With GGA-PBEsol, we obtain for a neutral Cd vacancy in Cd2SnO4 (space group Pbam) (28-atom cell, from the pure elements) a formation energy of 4.6 eV.

Calculations on hexagonal Na3P (space group P63/mmc) with GGA-PBE yield a formation energy of -0.3 eV/atom. Measurements on Na3P (P63/mmc) find a formation enthalpy of -32 kcal/mol (Na3As type).

With SevenNet-l3i5 (machine-learned potential), we obtain for the RuNiAl<sub>2</sub>(1 1 0) surface (space group No. 123) (film thickness 10.5 Å) a surface energy of 1.8 J/m2.

With GGA-PBEsol, we obtain for the NiCu(1 0 0) surface (space group No. 12) (film thickness 4.0 Å) a density of states within about 0.2 eV of the Fermi level of 1.175 states/eV per atom, a spin polarisation near the Fermi level of -61.48 % and a largest spin moment on one atom of 0.451 μB.

With r²SCAN, we obtain for the PdIn<sub>2</sub>(0 1 0) surface (space group No. 139) (film thickness 3.7 Å) a density of states within about 0.2 eV of the Fermi level of 0.485 states/eV per atom.

Calculations on a neutral O monovacancy (V<sub>O</sub>) (3-fold site) in InCu<sub>7</sub>O<sub>4</sub> (space group No. 12) (24-atom cell, μ<sub>i</sub> = μ<sub>i</sub>(pure element)) with r2SCAN+D4 yield a formation energy of 2.5 eV.

Calculations on the ScAlSb<sub>2</sub>(11-20) surface (space group No. 160) (film thickness 6.7 Å) with GGA-PBE (remark: doubtful: the cell's symmetry or starting geometry may have kept it from a lower structure) yield a mean distance to the nearest neighbour of 2.721 Å, a distance between the film's outermost nuclei of 4.934 Å and a shortest distance between two atoms of 2.660 Å.

Calculations on HfPtS<sub>4</sub> (space group No. 10) with PBE+D3(BJ) (remark: doubtful: the cell's symmetry or starting geometry may have kept it from a lower structure) yield a hole mass (harmonic mean over directions) of 0.572 m_e.